otherwise H-covered Si(001)-2×1, band of the antisymmetric Si-H stretch of SiH3 bonded to Ge (4 modes per cell) at the reacting site after the step Si2H6(g) → SiH3* + SiH3* (at neighbouring atoms of two dimers in one row (bare Ge and bare Ge)), 2.4 nm² cell / rev-vdW-DF2 (remark: the product may have lower forms) / mean length of the bonds involved in the stretch: 1.496 Å